Computed values

When monoclinic TlFeCr2O8 (C2/m) is calculated with r2SCAN+U, the mean Bader charge (Tl) is 0.92 e, the mean Bader charge (Fe) is 2.03 e, the mean Bader charge (Cr) is 2.21 e and the mean Bader charge (O) is -0.92 e.
We ran r2SCAN+rVV10 on orthorhombic Rb2LiAlSb2 (Ibam) and found that its mean Bader charge (Rb) is 0.72 e, its mean Bader charge (Li) is 0.87 e, its mean Bader charge (Al) is 1.63 e and its mean Bader charge (Sb) is -1.98 e.
We ran r2SCAN+U on orthorhombic Rb2MnO4 (Pnma) and found that its mean Bader charge (Rb) is 0.89 e, its mean Bader charge (Mn) is 1.99 e and its mean Bader charge (O) is -0.94 e.
When monoclinic Cs3TlU2Te6 (C2/m) is calculated with r2SCAN+rVV10, the mean Bader charge (Cs) is 0.76 e, the mean Bader charge (Tl) is 0.42 e, the mean Bader charge (U) is 1.77 e and the mean Bader charge (Te) is -1.04 e.
We ran r2SCAN+U on Sr3Ca5Mn8O21 (P1) and found that its mean Bader charge (Sr) is 1.59 e, its mean Bader charge (Ca) is 1.60 e, its mean Bader charge (Mn) is 1.79 e and its mean Bader charge (O) is -1.29 e.
We ran DFT (r2SCAN) on monoclinic Ca2PtGe2 (C2/m) and found that its mean Bader charge (Ca) is 1.38 e, its mean Bader charge (Pt) is -1.37 e and its mean Bader charge (Ge) is -0.70 e.
We ran DFT (r2SCAN) on ZrTi2N4 (Cmcm) and found that its mean Bader charge (Zr) is 2.34 e, its mean Bader charge (Ti) is 2.08 e and its mean Bader charge (N) is -1.62 e.
We ran DFT (r2SCAN) on orthorhombic YZr5Zn6 (Immm) and found that its mean Bader charge (Y) is 1.42 e, its mean Bader charge (Zr) is 1.09 e and its mean Bader charge (Zn) is -1.14 e.
When orthorhombic TiIBr (Pmn2_1) is calculated with r2SCAN+U+rVV10, the mean Bader charge (Ti) is 1.41 e, the mean Bader charge (I) is -0.67 e and the mean Bader charge (Br) is -0.74 e.
When La2CoNi3Ge4 (P-4m2) is calculated with DFT (r2SCAN), the mean Bader charge (La) is 1.54 e, the mean Bader charge (Co) is -0.15 e, the mean Bader charge (Ni) is -0.45 e and the mean Bader charge (Ge) is -0.40 e.
When orthorhombic BaRhH3 (C222_1) is calculated with DFT (r2SCAN), the mean Bader charge (Ba) is 1.43 e, the mean Bader charge (Rh) is -0.27 e and the mean Bader charge (H) is -0.39 e.
We ran DFT (r2SCAN) on triclinic Cs3NbF6 (P-1) and found that its mean Bader charge (Cs) is 0.92 e, its mean Bader charge (Nb) is 2.19 e and its mean Bader charge (F) is -0.82 e.
We ran r2SCAN+U on tetragonal CoFeRhO4 (P4_122) and found that its mean Bader charge (Co) is 1.38 e, its mean Bader charge (Fe) is 1.90 e, its mean Bader charge (Rh) is 1.35 e and its mean Bader charge (O) is -1.16 e.
When monoclinic Cs2Pb2PaS6 (C2/m) is calculated with r2SCAN+rVV10, the mean Bader charge (Cs) is 0.82 e, the mean Bader charge (Pb) is 1.11 e, the mean Bader charge (Pa) is 2.34 e and the mean Bader charge (S) is -1.03 e.
We ran r2SCAN+rVV10 on orthorhombic InOF (Pmmn) and found that its mean Bader charge (In) is 2.05 e, its mean Bader charge (O) is -1.29 e and its mean Bader charge (F) is -0.77 e.
When K7CaGd2B15O30 (R32) is calculated with DFT (r2SCAN), the mean Bader charge (K) is 0.89 e, the mean Bader charge (Ca) is 1.65 e, the mean Bader charge (Gd) is 2.26 e, the mean Bader charge (B) is 2.42 e and the mean Bader charge (O) is -1.62 e.